Simulation summary

According to B3LYP-D4/C-PCM with no outer waters, aqueous [RuBr(H2O)5]⁺ (octahedral, singlet) has a d(O–H) of the most positively charged hydrogen of 0.972 Å, a zero-point vibrational energy (ZPVE) of 332.7 kJ mol⁻¹ and a coordination number of Ru of 6.
According to B3LYP-D4/C-PCM with no outer waters, [Hg(C3H2O4)2(H2O)]2− in water (distorted seesaw, singlet, ligand bound by 3 carboxyl O; ligand, in any protonation state: malonate) has a d(O–H) of the most positively charged hydrogen of 0.969 Å, a zero-point vibrational energy (ZPVE) of 344.0 kJ mol⁻¹ and a coordination number of Hg of 4.
According to B3LYP-D4/C-PCM with no outer waters, aqueous-phase [Hf(C2O4)2(OH)(H2O)2]− (pentagonal bipyramidal, singlet, ligand bound by 4 carboxyl O; ligand, in any protonation state: oxalate) has a d(O–H) of the most positively charged hydrogen of 0.971 Å, a zero-point vibrational energy (ZPVE) of 296.0 kJ mol⁻¹ and a coordination number of Hf of 7.
At the B3LYP-D4/C-PCM with no outer waters level, the [GeF(H2O)2]⁺ cation in water (trigonal pyramidal, spin multiplicity 1) shows a d(O–H) of the most positively charged hydrogen of 0.976 Å, a zero-point vibrational energy (ZPVE) of 134.0 kJ mol⁻¹ and a coordination number of Ge of 3.
According to B3LYP-D4/C-PCM with no outer waters, [Y(C2O4)(OH)(H2O)5] in water (dodecahedral, singlet, ligand bound by 2 carboxyl O; ligand, in any protonation state: oxalate) has a d(O–H) of the most positively charged hydrogen of 0.970 Å, a zero-point vibrational energy (ZPVE) of 412.7 kJ mol⁻¹ and a coordination number of Y of 8.